Calculated properties

[DFT-PBEsol] CrCo3 in I4/mmm (remark: doubtful): calculated electronic band gap = 0.00 eV
[PBEsol+U] UPO4Cl in Cmcm: calculated electronic band gap = 2.61 eV
[PET-OMat-S (machine-learned potential)] Ti3Cr2N5(001) surface in Immm, 7.3 Å thick film: surface energy per unit area = 2.31 J/m²
[rev-vdW-DF2] NbSnPtS6 in P3m1, neutral S vacancy (site 2 of 6), 36-atom cell: electronic density of states near the Fermi level (within about 0.4 eV) = 0.236 states/eV per atom